Relaxed structures from a DFT study of the recoil ejection of Zn from the surface of initially bare wurtzite ZnO(10-10), then modified (O replaced by 2 Cl: 1.5 per nm²)

They can include metastable forms, forms that only their symmetry keeps from distorting, and reference structures, such as a clean host or a free molecule. Many lattices were held, and may come from another functional. Learned potentials proposed many of the starting structures, and made any amorphous part.

A slab (4 Cl, 62 O and 64 Zn atoms), relaxed in r2SCAN with the first 64 atoms held:
130
Lattice="12.9027 0 0 0 10.3924 0 0 0 25.3" pbc="T T F"
O 1.611 1.972 2
O 4.837 1.972 2
O 8.062 1.972 2
O 11.288 1.972 2
O 1.611 7.168 2
O 4.837 7.168 2
O 8.062 7.168 2
O 11.288 7.168 2
Zn 1.607 0.163 2.344
Zn 4.833 0.163 2.344
Zn 8.059 0.163 2.344
Zn 11.284 0.163 2.344
Zn 1.607 5.359 2.344
Zn 4.833 5.359 2.344
Zn 8.059 5.359 2.344
Zn 11.284 5.359 2.344
Zn 3.224 2.578 2.815
Zn 6.45 2.578 2.815
Zn 9.675 2.578 2.815
Zn 12.901 2.578 2.815
Zn 3.224 7.774 2.815
Zn 6.45 7.774 2.815
Zn 9.675 7.774 2.815
Zn 12.901 7.774 2.815
O 3.22 4.541 2.964
O 6.446 4.541 2.964
O 9.671 4.541 2.964
O 12.897 4.541 2.964
O 3.22 9.737 2.964
O 6.446 9.737 2.964
O 9.671 9.737 2.964
O 12.897 9.737 2.964
O 0.003 1.941 4.765
O 3.228 1.941 4.765
O 6.454 1.941 4.765
O 9.68 1.941 4.765
O 0.003 7.137 4.765
O 3.228 7.137 4.765
O 6.454 7.137 4.765
O 9.68 7.137 4.765
Zn -0.001 5.179 4.878
Zn 3.225 5.179 4.878
Zn 6.45 5.179 4.878
Zn 9.676 5.179 4.878
Zn -0.001 10.376 4.878
Zn 3.225 10.376 4.878
Zn 6.45 10.376 4.878
Zn 9.676 10.376 4.878
Zn 1.616 2.556 5.675
Zn 4.841 2.556 5.675
Zn 8.067 2.556 5.675
Zn 11.293 2.556 5.675
Zn 1.616 7.752 5.675
Zn 4.841 7.752 5.675
Zn 8.067 7.752 5.675
Zn 11.293 7.752 5.675
O 1.612 4.53 5.758
O 4.838 4.53 5.758
O 8.064 4.53 5.758
O 11.289 4.53 5.758
O 1.612 9.726 5.758
O 4.838 9.726 5.758
O 8.064 9.726 5.758
O 11.289 9.726 5.758
O 4.799 1.884 7.535
O 8.104 1.884 7.536
O 1.639 1.955 7.598
O 11.264 1.955 7.597
Zn 1.605 5.184 7.619
Zn 4.827 5.193 7.609
Zn 8.075 5.194 7.609
Zn 11.298 5.184 7.619
O 1.64 7.163 7.594
O 4.819 7.164 7.56
O 8.084 7.165 7.561
O 11.264 7.162 7.592
Zn 4.832 10.312 7.626
Zn 8.071 10.313 7.626
Zn 1.615 10.373 7.622
Zn 11.288 10.374 7.621
Zn 6.451 2.494 8.374
O 6.451 4.453 8.36
Zn 0 2.595 8.457
Zn 3.276 2.577 8.533
Zn 9.627 2.577 8.533
O 3.219 4.537 8.51
O 9.684 4.537 8.51
Zn 0 7.786 8.461
Zn 6.451 7.779 8.475
O 0 9.752 8.541
O 0 4.563 8.564
Zn 3.255 7.754 8.578
Zn 9.65 7.757 8.575
O 3.226 9.741 8.595
O 9.678 9.742 8.595
O 6.452 9.754 8.603
Zn 6.451 4.995 10.219
O 6.45 7.014 10.223
O 6.451 1.987 10.258
Zn 3.122 0.051 10.44
Zn 6.451 0.067 10.423
Zn 9.781 0.053 10.439
O 0 1.921 10.378
Zn 3.123 5.087 10.42
Zn 9.779 5.087 10.42
O -0.001 7.157 10.397
O 3.331 2.005 10.491
O 9.571 2.006 10.491
Zn 0 5.184 10.525
O 3.258 7.09 10.479
O 9.645 7.09 10.476
Zn 0 10.339 10.504
Zn 11.285 2.706 11.05
Zn 1.617 2.706 11.05
Zn 1.643 7.924 11.054
Zn 11.258 7.925 11.054
O 4.827 4.71 11.221
O 8.075 4.711 11.22
O 1.602 9.758 11.345
O 11.301 9.759 11.346
Zn 4.959 2.777 11.397
Zn 7.943 2.778 11.397
O 1.584 4.529 11.377
O 11.319 4.529 11.377
Zn 4.951 6.956 11.484
Zn 7.952 6.955 11.481
Cl 4.793 9.644 11.819
Cl 8.11 9.644 11.818
Cl 6.451 2.407 13.183
Cl 6.453 6.905 13.272
